[r2SCAN on r2SCAN+rVV10 geometries] bare AlN(10-10) surface, C atom (in C4H12NSi; bonded to 3 H and N; one of 2 alike) of reacted SiMe2(NMe2)2 (split into C4H12NSi (on Al and N) and C2H6N (on Al)), adsorption density 1.08 nm⁻² (remark: other products may be lower): ground-state partial charge on C from Bader analysis = 0.29 e, final-state partial charge on C from Bader analysis, including the charge of the core hole = -0.81 e, adsorbate's uptake of Bader electrons in response to core ionisation (overstates the charge transfer) = 0.16, range of initial-state C 1s core-level shifts among like atoms (max − min) = 0.25 eV
[r2SCAN on r2SCAN+rVV10 geometries] O(2×1)/Mo(110) with threefold-hollow adsorption at θ_O = 0.5, C atom (bonded to 2 H, C and Zn, and to Mo of the surface) of intact adsorbed ZnEt2, adsorption density 0.89 nm⁻² (remark: at best metastable, as a reacted form is lower): ground-state partial charge on C from Bader analysis = -0.40 e, final-state partial charge on C from Bader analysis, including the charge of the core hole = -1.18 e, adsorbate's uptake of Bader electrons in response to core ionisation (overstates the charge transfer) = 0.62